amorphous SiO2 on amorphous InGaZnO4, O atom (bonded to 1 H at 0.99 Å, 1 Si at 1.69 Å and 1 Zn at 2.05 Å; bonded to the added H; 0.2 Å into the amorphous InGaZnO4 from the interface) at an O vacancy with added H and F (charge +2; 0.3 Å into the amorphous InGaZnO4 from the interface) in a stack
functional: HSE06 ΔSCF
remark: atoms' shifts narrowly missed their lab check; one small model of the interface; includes a wider rearrangement of the stack
change in the same atom's O 1s binding energy on introducing the defect: 2.93 eV

amorphous HfO2 between TiN(001) electrodes, O atom (bonded to 2 Hf at 1.90 to 1.97 Å with an angle of 132°; 2.3 Å from the defect's centre; 2.3 Å into the amorphous HfO2 from the electrode's outer plane) at a Ti vacancy (in the electrode's outer plane) in a stack
functional: LAK ΔSCF on r2SCAN geometries
remark: atoms' shifts narrowly missed their lab check; one small model of the interface; the stack has a lower, rebuilt form; the shift's zero is unsure by a few tenths of an eV
O 1s binding energy shift with respect to the average in defect-free amorphous HfO<sub>2</sub> at 3–5.5 Å from the metal: -1.31 eV

amorphous oxide with a metal composition of In:Ga:Zn = 4:1:1, O atom (neighbours In at 2.03 Å (which has 4 O), Zn at 2.05 Å (5 O), In at 2.09 Å (4 O); 2.8 Å from the defect) at an O vacancy holding one H (charge +1; as H on metal; the missing O was bonded to 4 In; nearest metals In at 2.1 Å, In at 2.3 Å, In at 2.5 Å, In at 2.6 Å and Ga at 3.3 Å)
functional: r2SCAN ΔSCF
remark: not checked against measurements; a learned potential made the glass; without the cell's charged background, about 0.2 eV higher per unit of positive charge
oxygen 1s core-level binding energy minus its mean value in the film without defects: 0.25 eV

amorphous oxide with a metal composition of In:Ga:Zn = 2:1:3, O atom (of a hydroxyl; neighbours Zn at 2.10 Å (which has 4 O), In at 2.24 Å (6 O), In at 2.30 Å (6 O); H at 0.984 Å; 0.98 Å from the defect) at interstitial H (charge +1; as a hydroxyl; nearest metals Zn at 2.4 Å, Zn at 2.4 Å, In at 2.5 Å, In at 2.6 Å and In at 2.7 Å)
functional: r2SCAN ΔSCF
remark: a learned potential made the glass; without the cell's charged background, about 0.2 eV higher per unit of positive charge
oxygen 1s core-level binding energy minus its mean value in the film without defects: 1.43 eV

monoclinic ZrO2 in P21/c, Cl on O's site next to La on Zr's site, charge 0, on the O site with 3 Zr at 2.05 to 2.16 Å, atom: O with 2 Zr at 1.98 to 2.14 Å and 1 La at 2.25 Å, 2.2 Å from the defect
functional: r2SCAN ΔSCF
remark: such values missed their lab check
O 1s XPS chemical shift vs. the equivalent site in the defect-free crystal: -0.27 eV
O 1s core-level binding energy shift relative to the average over O sites in the perfect crystal: -0.50 eV
initial-state contribution to the O 1s core-level shift relative to the same site in the perfect crystal: -0.28 eV
screening contribution to the O 1s binding-energy shift with respect to the corresponding site in the pristine crystal: 0.01 eV

ordered Hf<sub>0.5</sub>Zr<sub>0.5</sub>O<sub>2</sub> in Pc, #7, Ga–C defect pair (Ga<sub>Hf</sub>–C<sub>O</sub>), polar orthorhombic phase, Hf and Zr in alternate (001) planes, charge +3, on the O site with 2 Zr at 2.04 to 2.16 Å and 1 Hf at 2.13 Å, atom: O with 1 C at 1.43 Å, 1 Zr at 2.14 Å and 1 Hf at 2.26 Å, 1.4 Å from the defect
functional: PBEsol ΔSCF on r2SCAN geometries
remark: such values missed their lab check
O 1s XPS chemical shift vs. the equivalent site in the defect-free crystal: 1.68 eV
O 1s core-level binding energy shift relative to the average over O sites in the perfect crystal: 1.90 eV

(0001) GaN capped with Al<sub>2</sub>O<sub>3</sub>, O atom (bonded to 3 Al at 1.79 to 1.85 Å; 2.5 Å from the defect's centre; 1.0 Å into the amorphous Al2O3 from the interface at the N face (000-1) of GaN) at an N vacancy (charge +3; 0.9 Å into the GaN from the interface at the N face (000-1) of GaN) in a stack
functional: r2SCAN ΔSCF on HSE06 geometries
remark: atoms' shifts narrowly missed their lab check; one small model of the interface; the glass has partly ordered
O 1s binding energy shift relative to the average inside the defect-free amorphous Al<sub>2</sub>O<sub>3</sub>: 1.83 eV

amorphous indium gallium oxide with an atomic In:Ga ratio of 3:1, O atom (neighbours In at 2.02 Å (which has 4 O), In at 2.12 Å (5 O), In at 2.13 Å (6 O); 3.0 Å from the defect) at an O vacancy holding one H (charge +1; as H on metal; the missing O was bonded to 3 In and 1 Ga; nearest metals In at 2.0 Å, In at 2.4 Å, Ga at 2.5 Å, In at 2.6 Å and In at 2.8 Å)
functional: LAK ΔSCF on r2SCAN geometries
remark: not checked against measurements; a learned potential made the glass; includes a lasting rearrangement of the glass; without the cell's charged background, about 0.2 eV higher per unit of positive charge
oxygen 1s core-level binding energy minus its mean value in the film without defects: -0.39 eV

amorphous In-Zn oxide (In:Zn = 5:1), O atom (neighbours Zn at 1.97 Å (which has 4 O), In at 2.10 Å (5 O), Zn at 2.10 Å (4 O), In at 2.33 Å (6 O); 1.61 Å from the defect) at an O vacancy (charge +2; the missing O was bonded to 1 In and 2 Zn; nearest metals Zn at 2.0 Å, Zn at 2.1 Å, In at 2.3 Å, Zn at 3.2 Å and In at 3.6 Å)
functional: r2SCAN ΔSCF
remark: not checked against measurements; a learned potential made the glass; without the cell's charged background, about 0.2 eV higher per unit of positive charge
oxygen 1s core-level binding energy minus its mean value in the film without defects: 0.38 eV

amorphous Al2O3 on amorphous InGaZnO4, O atom (bonded to 3 Al at 1.77 to 1.87 Å; 4.3 Å from the defect's centre; 4.6 Å into the amorphous Al2O3 from the interface) at an O vacancy (charge 0; 0.4 Å into the amorphous Al2O3 from the interface) in a stack
functional: r2SCAN ΔSCF on HSE06 geometries
remark: atoms' shifts narrowly missed their lab check; one small model of the interface; includes a wider rearrangement of the stack
O 1s binding energy shift relative to the average inside the defect-free amorphous Al<sub>2</sub>O<sub>3</sub>: -0.77 eV

amorphous gallium zinc oxide with an atomic Ga:Zn ratio of 1:5, O atom (neighbours Zn at 1.92 Å (which has 4 O), Zn at 1.95 Å (4 O), Zn at 2.05 Å (3 O), Zn at 2.05 Å (4 O); 3.59 Å from the defect) at an O vacancy holding one H (charge -1; as H on metal; the missing O was bonded to 4 Zn; nearest metals Zn at 1.9 Å, Zn at 2.0 Å, Zn at 2.1 Å, Zn at 2.2 Å and Zn at 3.4 Å)
functional: LAK ΔSCF on r2SCAN geometries
remark: not checked against measurements; a learned potential made the glass; it may ionize in a larger cell; metals trap two of the electrons, and in HSE06 such forms are almost never as stable as charge +1; without the cell's charged background, about 0.2 eV higher per unit of positive charge
oxygen 1s core-level binding energy minus its mean value in the film without defects: -0.50 eV

amorphous oxide with a metal composition of In:Ga:Zn = 3:1:2, O atom (of a hydroxyl; neighbours Zn at 1.88 Å (which has 4 O), Zn at 1.97 Å (5 O); H at 0.972 Å; 0.97 Å from the defect) at interstitial H (charge +1; as a hydroxyl; nearest metals Zn at 2.3 Å, Zn at 2.5 Å, Zn at 2.8 Å, Ga at 3.1 Å and Zn at 3.1 Å)
functional: HSE06 ΔSCF on r2SCAN geometries
remark: a learned potential made the glass; without the cell's charged background, about 0.2 eV higher per unit of positive charge
oxygen 1s core-level binding energy minus its mean value in the film without defects: 1.38 eV

amorphous oxide with a metal composition of In:Ga:Zn = 1:1:2, hydroxyl's O at interstitial H (charge -1; with two electrons trapped on metals)
functional: r2SCAN ΔSCF
remark: a learned potential made the glass; without the cell's charged background, about 0.2 eV higher per unit of positive charge; most sites may ionize in a larger cell; some sites aren't minima in HSE06; most sites include a lasting rearrangement of the glass; most sites are probably less stable than at charge +1
ΔE<sub>B</sub>(O 1s) relative to the O average in the defect-free film (mean of 33 sites): 1.05 eV
O 1s binding energy minus its mean over O atoms in the defect-free film, lowest of 33 sites: 0.17 eV
O 1s chemical shift with respect to the average O 1s binding energy in the defect-free film, highest of 33 sites: 1.87 eV
mean core-level binding-energy shift ΔE<sub>B</sub> of O 1s (3 sites bonded to 1 Ga and 1 Zn, zero at the O average of the defect-free film): 0.91 eV
mean core-level binding-energy shift ΔE<sub>B</sub> of O 1s (3 sites bonded to 2 In and 1 Ga, zero at the O average of the defect-free film): 1.18 eV

all-amorphous HfO<sub>2</sub>-on-In<sub>3</sub>GaZn<sub>2</sub>O<sub>8</sub> stack, added O atom (bonded to 3 Hf at 2.13 to 2.23 Å; 2.8 Å into the amorphous HfO2 from the interface) at interstitial O (charge 0; 2.8 Å into the amorphous HfO2 from the interface) in a stack
functional: HSE06 ΔSCF
remark: atoms' shifts narrowly missed their lab check; one small model of the interface; includes a wider rearrangement of the stack; atoms move off their sites
O 1s binding energy shift relative to the average inside the defect-free amorphous HfO<sub>2</sub>: -0.16 eV

amorphous indium zinc oxide with an atomic In:Zn ratio of 1:3, hydroxyl's O at an O vacancy holding two H (charge +2)
functional: HSE06 ΔSCF on r2SCAN geometries
remark: a learned potential made the glass; without the cell's charged background, about 0.2 eV higher per unit of positive charge
ΔE<sub>B</sub>(O 1s) relative to the O average in the defect-free film (mean of 7 sites): 1.76 eV
O 1s binding energy minus its mean over O atoms in the defect-free film, lowest of 7 sites: 1.34 eV
O 1s chemical shift with respect to the average O 1s binding energy in the defect-free film, highest of 7 sites: 2.19 eV

amorphous oxide with a metal composition of In:Ga:Zn = 1:4:1, O atom (neighbours Ga at 1.87 Å (which has 5 O), Ga at 1.89 Å (5 O), In at 2.14 Å (6 O); 2.59 Å from the defect) at an O vacancy holding one H (charge -1; as H on metal; the missing O was bonded to 2 Ga; nearest metals Ga at 1.9 Å, Ga at 2.3 Å, Zn at 2.6 Å, Ga at 2.9 Å and Zn at 3.0 Å)
functional: LAK ΔSCF on r2SCAN geometries
remark: not checked against measurements; a learned potential made the glass; metals trap two of the electrons, and in HSE06 such forms are almost never as stable as charge +1; without the cell's charged background, about 0.2 eV higher per unit of positive charge
oxygen 1s core-level binding energy minus its mean value in the film without defects: -0.56 eV

SiO<sub>2</sub>-covered Si(001), O atom (bonded to 2 Si at 1.63 to 1.64 Å with an angle of 149°; 1.6 Å from the defect's centre; 0.7 Å into the Si from the interface) at a Si dangling bond (backed by two Si and one O) (charge 0; spin moment 1 μB; 1.3 Å into the Si from the interface) in a stack
functional: PBEsol ΔSCF on HSE06 geometries
remark: atoms' shifts narrowly missed their lab check; one small model of the interface; the mean of any spin-split line
change in the same atom's O 1s binding energy on introducing the defect: -0.09 eV

Si<sub>4</sub>O<sub>5</sub>N<sub>2</sub>-covered Si(001), O atom (bonded to 2 Si at 1.61 to 1.67 Å with an angle of 168°; 4.8 Å from the defect's centre; 0.5 Å into the amorphous Si4O5N2 from the interface) at an O vacancy with added H (charge -1; 2.1 Å into the amorphous Si4O5N2 from the interface) in a stack
functional: HSE06 ΔSCF
remark: atoms' shifts narrowly missed their lab check; one small model of the interface
O 1s binding energy shift relative to the average inside the defect-free amorphous Si<sub>4</sub>O<sub>5</sub>N<sub>2</sub>: -1.26 eV

bare a-Al<sub>2</sub>O<sub>3</sub>, O atom (in C2H5O; bonded to C, and to Al of the surface; accepting an H bond from O) of reacted EtOH (split into C2H5O (on Al) and H (on O)), coverage 0.90 per nm²
functional: HSE06 ΔSCF on r2SCAN+rVV10 geometries
remark: not checked against measurements; one small patch, and a learned potential made the glass; other products may be lower
O 1s core-level shift relative to O bonded to H and C in gaseous EtOH: -1.75 eV

Al<sub>2</sub>O<sub>3</sub> on GaSb(001) (Ga-term.), O atom (bonded to 2 Al at 1.69 Å with an angle of 123°; 2.5 Å into the amorphous Al2O3 from the interface) in a stack
functional: r2SCAN ΔSCF on HSE06 geometries
remark: atoms' shifts narrowly missed their lab check; one small model of the interface
O 1s core-electron binding energy shift (ΔCEBE), with the a-Al<sub>2</sub>O<sub>3</sub> interior average set to zero: -2.00 eV

SiO<sub>2</sub>/4H-SiC(11-20) stack, O atom (bonded to 3 Si at 1.71 to 1.87 Å; 2.3 Å from the defect's centre; 0.5 Å into the 4H-SiC from the interface) at a Si vacancy (charge +1; spin moment 1 μB; 2.2 Å into the 4H-SiC from the interface) in a stack
functional: HSE06 ΔSCF
remark: atoms' shifts narrowly missed their lab check; one small model of the interface; the mean of any spin-split line; includes a wider rearrangement of the stack; atoms move off their sites; includes this model's interface dipole
O 1s binding energy shift relative to the average inside the defect-free amorphous SiO<sub>2</sub>: 1.41 eV

amorphous indium gallium oxide with an atomic In:Ga ratio of 2:1, O atom (of a hydroxyl; neighbours Ga at 1.98 Å (which has 5 O), In at 2.11 Å (6 O), In at 2.22 Å (6 O); H at 1.004 and 2.26 Å; 1.0 Å from the defect) at two interstitial H from a split H2 (charge 0; as one H on metal and a hydroxyl; the metals nearest to either H are In at 1.7 Å, Ga at 2.5 Å, In at 2.7 Å, In at 2.8 Å and In at 3.0 Å)
functional: r2SCAN ΔSCF
remark: a learned potential made the glass
oxygen 1s core-level binding energy minus its mean value in the film without defects: 1.83 eV

C-type Y<sub>2</sub>O<sub>3</sub>, vacancy–Zr defect pair (Va<sub>O</sub>–Zr<sub>Y</sub>), charge -1, on the Y site with 6 O at 2.25 to 2.33 Å, atom: O with 3 Y at 2.25 to 2.28 Å and 1 Zr at 2.39 Å, 2.4 Å from the defect
functional: r2SCAN ΔSCF
remark: such values missed their lab check; the ground state's spin is unsure
E<sub>B</sub>(O 1s) − E<sub>B</sub>(O 1s, perfect crystal): -0.37 eV
O 1s initial-state CLS vs. defect-free bulk: -0.15 eV
core-hole screening component of the oxygen 1s XPS chemical shift vs. the defect-free crystal: -0.22 eV

(101) surface of α-cristobalite SiO<sub>2</sub> with a single-silanol density of 4.9 nm⁻², O atom (in Cl2HOV; bonded to H and V; accepting an H bond from O) of the adsorbed product of the step O-VCl3* + H2O + H2O → O-VCl2(OH)* + HCl + H2O (earlier: VCl4 binds at O-H and loses Cl as HCl), coverage 0.61 per nm²
functional: HSE06 ΔSCF on r2SCAN+rVV10 geometries
remark: not checked against measurements; the product may have lower forms
O 1s XPS peak shift in binding energy, referenced to O with 2 bonded H neighbours in H<sub>2</sub>O vapour: -1.97 eV